Calculated properties

Q: What does PBE0-D3(BJ)/SMD//B3LYP-D4 give for the aqueous cleavage of the Ge-Si bond of Ge(SiH3)(OH)2-SiH3 (a cluster model of SiGe) by HF (3 further explicit waters, etchant at 1 mol/L, associative path) (remark: this method missed its lab check; the change with temperature is unreliable; ωB97M-V's barriers for Ge and SiGe are far above those from measured etch rates)?
A: The log10 of the pseudo-first-order Eyring rate constant per bond in s⁻¹ at 80 °C and 1 mol/L etchant is -10.2.

Q: What does r2SCAN-D4/SMD//B3LYP-D4 give for OH⁻-mediated Si–O bond scission in aqueous Si(OH)3-OAl(OH)2(H2O) (a molecular model of aluminum silicate) (3 extra explicit H2O, [etchant] = 1 M, associative pathway) (remark: this method missed its lab check; the change with temperature is unreliable; the metal has fewer neighbors than in many solids, so may react far more easily than its film; the metal may hold too few waters; forms with a further bridge, which can be much lower, were left out)?
A: The log10 of the pseudo-first-order Eyring rate constant per bond in s⁻¹ at 80 °C and 1 mol/L etchant is -3.3.

Q: What does r2SCAN-D4/SMD//B3LYP-D4 give for H3PO4-promoted Si–N hydrolysis of the silicon nitride model cluster Si(NHSiH3)3-NH2 in water (3 extra explicit H2O, [etchant] = 1 M, associative pathway) (remark: this method missed its lab check; the change with temperature is unreliable; ωB97M-V's Si-N barriers are far below those from measured etch rates)?
A: The log10 of the pseudo-first-order Eyring rate constant per bond in s⁻¹ at 80 °C and 1 mol/L etchant is 4.9 and the log10 of the pseudo-first-order Eyring rate constant per bond in s⁻¹ at 160 °C and 1 mol/L etchant is 6.2.

Q: What does ωB97M-V/C-PCM//B3LYP-D4 give for Ga–N bond cleavage in Ga(OH)2(H2O)-NHGa(OH)2(H2O) (a cluster model of GaN) by HCl in aqueous solution (3 extra explicit H2O, [preassociated etchant] = 1 M, via initial coordination of the entering group to the metal) (remark: this method missed its lab check; the change with temperature is unreliable; the metal has fewer neighbors than in many solids, so may react far more easily than its film; the metal may hold too few waters; ωB97M-V's barriers on metals are below measured ones; forms with a further bridge, which can be much lower, were left out)?
A: The log10(k_Eyring/s⁻¹) per bond at 80 °C with 1 mol/L pre-associated etchant is 7.3.

Q: What does r2SCAN-D4/SMD//B3LYP-D4 give for Ge–Sn bond cleavage in GeF3-SnH3 (a cluster model of GeSn) by HF in aqueous solution (3 extra explicit H2O, [etchant] = 1 M, associative pathway) (remark: this method missed its lab check; the change with temperature is unreliable)?
A: The log10 of the pseudo-first-order Eyring rate constant per bond in s⁻¹ at 80 °C and 1 mol/L etchant is -12.3.

Q: What does LC-ωPBE-D3(BJ)/SMD//B3LYP-D4 give for the aqueous cleavage of the Si-O bond of Si(OH)-O at a corner of the cube Si8O12, whose other corners bear H (a cluster model of SiO2) by water (3 further explicit waters, in pure water, associative path) (remark: this method missed its lab check; the change with temperature is unreliable)?
A: The log10 of the Eyring rate constant per bond (s⁻¹) in pure water at 80 °C is -2.9 and the log10 of the Eyring rate constant per bond (s⁻¹) in pure water at 160 °C is -1.7.

Task: estimate the LC-ωPBE-D3(BJ)/SMD//B3LYP-D4 result for the aqueous-phase H3PO4 attack that cleaves the Al–O bond of the Al-silicate model cluster Al(OH)2(H2O)-OSi(OH)3 (microsolvated by 3 extra waters, 1 mol/L etchant, metal binds the entering ligand first) (remark: this method missed its lab check; the change with temperature is unreliable; the metal has fewer neighbors than in many solids, so may react far more easily than its film; the metal may hold too few waters; ωB97M-V's barriers on metals are below measured ones; forms with a further bridge, which can be much lower, were left out).
Answer: log10 of the pseudo-first-order Eyring rate constant per bond in s⁻¹ at 80 °C and 1 mol/L etchant 7.4 and log10 of the pseudo-first-order Eyring rate constant per bond in s⁻¹ at 160 °C and 1 mol/L etchant 8.3

Task: estimate the DLPNO-CCSD(T)/CBS//B3LYP-D4 plus ωB97M-V/SMD solvation result for aqueous-phase oxidation by H2O2 of the Si-H bond in silicon modeled as a Si(SiH3)F2-H cluster (3 extra explicit H2O, [etchant] = 1 M, multistep oxidation pathway) (remark: this method missed its lab check; the change with temperature is unreliable).
Answer: log10 of the pseudo-first-order Eyring rate constant per bond in s⁻¹ at 80 °C and 1 mol/L etchant -2.7

Q: What does ωB97M-V/C-PCM//B3LYP-D4 give for the aqueous cleavage of the Si-O bond of Si(OSi(OH)3)(OH)2-OSi(OH)3 (a cluster model of SiO2) by OH⁻ (3 extra explicit H2O, [etchant] = 1 M, associative pathway) (remark: this method missed its lab check; the change with temperature is unreliable)?
A: The log10 of the pseudo-first-order Eyring rate constant per bond in s⁻¹ at 80 °C and 1 mol/L etchant is 5.4.

Q: What does r2SCAN-D4/SMD//B3LYP-D4 give for Si–Si bond hydrolysis by liquid water at the (100)-like SiH(OH)-Si edge site of the H-terminated Si10 cage cluster (model with 3 extra explicit waters, reacting directly in pure water without forming an adduct) (remark: this method missed its lab check; the change with temperature is unreliable)?
A: The log10 of the Eyring rate constant per bond (s⁻¹) in pure water at 80 °C is 0.9 and the log10 of the Eyring rate constant per bond (s⁻¹) in pure water at 160 °C is 1.4.

Q: What does r2SCAN-D4/SMD//B3LYP-D4 give for the aqueous oxidation of the Ge-Si bond of GeH2(SiH3)-SiH3 (a cluster model of SiGe) by HO2⁻ (1 further explicit water, etchant at 1 mol/L, multistep oxidation) (remark: this method missed its lab check; the change with temperature is unreliable; with so few waters the separated reactants lie too high, so the etchant seems too reactive; ωB97M-V's barriers for Ge and SiGe are far above those from measured etch rates)?
A: The log10 of the pseudo-first-order Eyring rate constant per bond in s⁻¹ at 80 °C and 1 mol/L etchant is 7.5.

Q: What does r2SCAN-D4/SMD//B3LYP-D4 give for the aqueous cleavage of the Si-C bond of Si(OH)3-CH(SiH3)2 (a cluster model of SiC or SiCO) by OH⁻ (3 further explicit waters, etchant at 1 mol/L, associative path) (remark: this method missed its lab check; the change with temperature is unreliable)?
A: The log10 of the pseudo-first-order Eyring rate constant per bond in s⁻¹ at 80 °C and 1 mol/L etchant is 1.4.

Task: estimate the LC-ωPBE-D3(BJ)/SMD//B3LYP-D4 result for the aqueous cleavage of the Si-Br bond of Si(SiH3)3-Br (a cluster model of silicon after a halogen's etch) by HO2⁻ (keeping its O-O bond) (3 extra explicit H2O, [etchant] = 1 M, associative pathway) (remark: this method missed its lab check; the change with temperature is unreliable; rough, as its top isn't a saddle).
Answer: log10 of the pseudo-first-order Eyring rate constant per bond in s⁻¹ at 80 °C and 1 mol/L etchant 6.3

Q: What does ωB97M-V/C-PCM//B3LYP-D4 give for Si–N bond cleavage in the silicon nitride cluster model Si(NH2)3-NHSiH3 by HF with HCl in aqueous solution (3 additional explicit water molecules, 1 M preassociated etchant, associative pathway) (remark: this method missed its lab check; the change with temperature is unreliable; probably overstates the barrier, as another protonated group would leave first; ωB97M-V's Si-N barriers are far below those from measured etch rates)?
A: The log10(k_Eyring/s⁻¹) per bond at 80 °C with 1 mol/L pre-associated etchant is 4.4.

Task: estimate the ωB97M-V/C-PCM//B3LYP-D4 result for the aqueous cleavage of the Si-C bond of Si(OSiH3)3-CH3 (a cluster model of a low-k organosilicate) by HF with H3O⁺ (3 further explicit waters, etchant at 1 mol/L, its parts already together, associative path) (remark: this method missed its lab check; the change with temperature is unreliable).
Answer: log10(k_Eyring/s⁻¹) per bond at 80 °C with 1 mol/L pre-associated etchant -16.0

Q: What does ωB97M-V/C-PCM//B3LYP-D4 give for Si-O bond scission in Si(CH3)3-OSiH3 (low-k SiCOH cluster model) by aqueous F⁻ in the presence of NH4⁺ (3 additional explicit water molecules, 1 M preassociated etchant, associative pathway) (remark: this method missed its lab check; the change with temperature is unreliable)?
A: The log10(k_Eyring/s⁻¹) per bond at 80 °C with 1 mol/L pre-associated etchant is -1.0.